CsRbS (F-43m, cubic) by r²SCAN (remark: without LO-TO splitting) => top zone-centre optical mode 139 1/cm